## In3AlO6 (#146)
WC results
remark: doubtful
hole mass (harmonic mean over directions): 1.681 m_e

## Ba2TiSnO6 (#123), (001)-plane biaxial strain: +1%
DFT-LDA results
remark: doubtful
hole mass (harmonic mean over directions): 1.151 m_e

## Ba2CaSn3O9 (#38)
GGA-PBE results
remark: doubtful
hole mass (harmonic mean over directions): 1.053 m_e

## In2Ga2SSe3 (P3m1), -3% biaxial strain in the (0001) plane
PBE+D3(BJ) results
hole mass (harmonic mean over directions): 0.434 m_e
energy relative to the unstrained cell: 15.22 meV/atom
mean in-plane stress, positive in tension: -3.175 GPa

## Sn2ZrTiO4S2 (I4mm)
r²SCAN results
hole mass (harmonic mean over directions): 0.353 m_e

## InGaO3 (P63/mmc), -0.8% biaxial strain in the (0001) plane
r²SCAN results
hole mass (harmonic mean over directions): 1.633 m_e
energy relative to the unstrained cell: 1.554 meV/atom
mean in-plane stress, positive in tension: -2.743 GPa

## BrF3 (Cmc21)
DFT-LDA results
hole mass (harmonic mean over directions): 1.867 m_e

## InGaTe2, 2D slab
GLLB-SC results
hole mass (harmonic mean over directions): 2.247 m_e

## Sn2ZrTiO6 (#25)
r²SCAN results
remark: doubtful
hole mass (harmonic mean over directions): 0.514 m_e

## GeSiO4 (I-4), +1.2% biaxial strain in the (110) plane
revTPSS results
remark: doubtful
hole mass (harmonic mean over directions): 4.851 m_e

## α-quartz SiO2 (P3221), +1% biaxial strain in the (0001) plane
LAK results
remark: doubtful
hole mass (harmonic mean over directions): 3.226 m_e

## Pb2HfTiO6 (#160), +1.5% equibiaxial strain in (11-20), other strain components zero
GGA-PBEsol results
hole mass (harmonic mean over directions): 0.655 m_e
energy relative to the unstrained cell: 4.974 meV/atom
mean in-plane stress, positive in tension: 4.265 GPa

## CaMgTe4 (#14)
GGA-PBEsol results
hole mass (harmonic mean over directions): 0.372 m_e
shear modulus (Hill average): 18.18 GPa
Young's modulus (Hill average): 46.95 GPa

## SnGeO4 (#13), (001)-plane biaxial strain: +1%
WC results
remark: doubtful
hole mass (harmonic mean over directions): 3.711 m_e

## Ga2GeSiO7 (#8)
GGA-PBE results
remark: doubtful
hole mass (harmonic mean over directions): 2.160 m_e

## In4SeS3 (#156)
DFT-LDA results
hole mass (harmonic mean over directions): 0.192 m_e

## lutetium orthotantalate (LuTaO4) (#119)
GGA-PBE results
hole mass (harmonic mean over directions): 2.563 m_e

## InAlN2 (#160), lattice parameters set to InGaN2 values
GGA-PBE results
hole mass (harmonic mean over directions): 0.242 m_e

## Sn3Si3N8 (#6), +2.4% equibiaxial strain in (010), other strain components zero
r²SCAN results
remark: doubtful
hole mass (harmonic mean over directions): 2.004 m_e

## Ta2O5 (Cmmm), -3% biaxial strain in the (001) plane
GGA-PBE results
remark: doubtful
hole mass (harmonic mean over directions): 2.181 m_e

## Ag2MgGeS4 (Ama2)
mBJ results
hole mass (harmonic mean over directions): 0.643 m_e

## AgSbO2 (Pmc21)
DFT-LDA results
hole mass (harmonic mean over directions): 0.359 m_e

## Mg2SnGeO6 (R3)
GGA-PBEsol results
remark: doubtful
hole mass (harmonic mean over directions): 1.857 m_e

## Li4SiGeO6 (Cm), -2.4% uniaxial strain along [001]
GGA-PBEsol results
hole mass (harmonic mean over directions): 2.257 m_e
energy relative to the unstrained cell: 2.092 meV/atom
uniaxial stress, positive in tension: -2.401 GPa

## cubic lead hafnium oxide
GGA-PBEsol results
remark: doubtful
hole mass (harmonic mean over directions): 0.459 m_e

## PbSc2ZrO6 (#14)
GGA-PBEsol results
remark: doubtful
hole mass (harmonic mean over directions): 2.627 m_e

## BeCd4Zn3S8 (#6)
r2SCAN+D4 results
hole mass (harmonic mean over directions): 0.538 m_e

## CuAsF4 (#166)
TPSS results
remark: doubtful
hole mass (harmonic mean over directions): 5.010 m_e

## Sc3TaO7 (C2221), +0.8% biaxial strain in the (010) plane
mBJ results
remark: doubtful
hole mass (harmonic mean over directions): 2.027 m_e

## CaGeS2 (#166)
GGA-PBEsol results
hole mass (harmonic mean over directions): 0.390 m_e

## Be2Cd3S4Te (#119)
GGA-PBEsol results
hole mass (harmonic mean over directions): 0.408 m_e
shear modulus (Hill average): 18.46 GPa
Young's modulus (Hill average): 50.72 GPa
elastic constant C11: 105.6 GPa
elastic constant C12: 34.92 GPa

## Pb2AlNbO6 (#25)
GGA-PBEsol results
hole mass (harmonic mean over directions): 0.464 m_e